ordered Ta1.5Nb0.5SnO6 [P1] by MACE-MPA-0 (machine-learned potential) → shear modulus (Hill average) 48.29 GPa, Young's modulus (Hill average) 124.0 GPa, highest zone-centre vibration of the computed cell 857.6 cm⁻¹, energy of mixing from Ta2SnO6 and Nb2SnO6 in the C2/c structure 0.395 meV/atom, Poisson's ratio (Hill average) 0.284, longitudinal speed of sound in a polycrystal 4.689 km/s
yttrium pyrogermanate [C2/m] by DFT (LDA) (remark: doubtful: it includes the strain energy of another functional's geometry) → energy of formation -2.91 eV/atom
Cs2Li3I5 [C2/m], (010) surface, 7.0 Å film by DFT (r2SCAN) → surface energy 0.15 J/m2
Ti2NbSn [Cmcm] by PET-OMat-S (machine-learned potential) → bulk modulus 123 GPa
ordered Cd0.4Zn0.6S0.6Se0.4 (11-20) surface [R3m], 8.0 Å film by HSEsol → electron affinity 3.81 eV
ordered AlP0.5As0.5 (11-20) surface [R-3m], 5.4 Å film by DFT (LDA) (remark: doubtful: it includes the strain energy of another functional's geometry) → surface energy 1.09 J/m2
Ca2Pd6Ge3 [P-62m], (10-10) surface, 18.9 Å film by hybrid DFT (HSE06) (remark: doubtful: it includes the strain energy of another functional's geometry) → surface energy 1.00 J/m2
Sc5Co [C2/m], (100) surface, 5.1 Å film by DFT-PBEsol → surface energy 1.19 J/m2
VIrO5 [C2/c], neutral V vacancy, 28-atom cell by vdW-DF → density of states within about 0.4 eV of the Fermi level 0.435 states/eV per atom, spin polarisation near the Fermi level 15.28 %, net spin moment of the cell 2.788 μB, largest spin moment on one atom 0.724 μB
rock-salt yttrium nitride, nitrogen-site fluorine, 12.5% F by DFT-PBEsol → calculated gap between filled and empty levels 0.000 eV
GeSb2SeTe3 [Pm], two-dimensional crystal, 1 layer by r²SCAN+rVV10 → mean distance to the nearest neighbour 2.893 Å, height between the outermost atoms 11.13 Å, lattice constant a 4.163 Å, lattice constant b 7.188 Å
LiMg3Pd18W2 [I4mm] by DFT (r2SCAN) → energy of formation -0.31 eV/atom
CrPd8 [I4/mmm], (110) surface, 11.6 Å film by DFT (r2SCAN) (remark: not the ground state) → work function 4.94 eV
RbCl3 [P-1], (100) surface, 16.5 Å film by DFT (r2SCAN) → mean distance to the nearest neighbour 2.548 Å, distance between the film's outermost nuclei 15.28 Å, shortest distance between two atoms 2.268 Å
F6SrTe [C2/m] by DFT-PBEsol → energy of formation -2.77 eV/atom
Fe3Ga2 [R-3m], (10-11) surface, 6.7 Å film by DFT (r2SCAN) → work function 4.37 eV
ordered In0.25Ga0.75As [Pm], neutral vacant arsenic site (site 3 of 4), 32-atom cell by hybrid DFT (HSE06) → calculated widest gap near the Fermi level 0.243 eV, calculated gap between filled and empty levels 0.000 eV; vs experiment: In0.25Ga0.75As (alloy, F-43m): band gap = 1.18 eV (film, strained on GaAs, optical measurement)
CoFe6, (11-20)-oriented film, about 10 Å thick ({321} on the underlying cubic axes), with Mn for the outermost Fe by HSE12s → calculated band gap 0.00 eV
BiPd4Pt (100) surface [C2/m], 9.3 Å film by r²SCAN+SOC (remark: doubtful: it includes the strain energy of another functional's geometry) → surface energy 1.05 J/m2
Ca3CuPd (010) surface [P2_1/m], 4.2 Å film by optB88-vdW → density of states within about 0.2 eV of the Fermi level 0.601 states/eV per atom
S4Se2Sn3, two-dimensional crystal by MS-PBEl → calculated widest gap near the Fermi level 1.545 eV, calculated gap between filled and empty levels 1.545 eV
ordered Sn0.4Ge0.6Se0.4Te0.6 [R3m] by hybrid DFT (HSE06) → energy of formation -0.17 eV/atom
Al4BaS7 [Pmn2_1], sulfur-site phosphorus (site 3 of 4), 1 in 14 by LDA+SOC → net spin moment of the cell 1.004 μB, largest spin moment on one atom 0.300 μB, largest orbital moment on one atom, in size 0.003 μB
LaVO3 [Pnma], Br substituting for O (5-fold site), 1 in 24 by DFT-PBEsol (remark: not the ground state) → substitution energy 6.01 eV
ordered Mg1.5Cd0.5SnO4 [Imm2], oxygen-site nitrogen (next to 1 Cd, 2 Mg and 1 Sn), 1 in 16 by MACE-MPA-0 (machine-learned potential) → substitution energy 5.07 eV
zinc-blende indium nitride, indium-site platinum, 1 in 27 by DFT-PBEsol (remark: doubtful: the run may have ended in a false, metastable or unconverged electronic or spin state) → net spin moment of the cell 1 μB, largest spin moment on one atom 0.364 μB
GaOSc3 [P6_3/mmc] by DFT-PBEsol → elastic constant C33 201.4 GPa, elastic constant C44 53.25 GPa, Poisson's ratio (Hill average) 0.226, longitudinal speed of sound in a polycrystal 6.378 km/s, transverse speed of sound in a polycrystal 3.793 km/s, elastic Debye temperature 494.6 K
CdBr2 [P63mc] by GW (G₀W₀@r²SCAN) → calculated smallest direct gap 4.762 eV; vs experiment: CdBr2 (R-3m): band gap = 4.5 eV
PRuS (100) surface [P2_1/c], 16.0 Å film by hybrid DFT (HSE06) → surface energy 1.39 J/m2
Pb2Mg2As2O8ClF [C2] by SevenNet-l3i5 (machine-learned potential) → volume 15.0 Å³/atom
Br4Cl2MnTl2 (101) surface [I4/mmm], 5.7 Å film by DFT (r2SCAN) → largest spin moment on one atom 3.097 μB
SrIr5Zn7 [C2], Ga substituting for Zn (next to 4 Ir and 6 Zn), 1 in 14 by rev-vdW-DF2 → density of states within about 0.4 eV of the Fermi level 0.564 states/eV per atom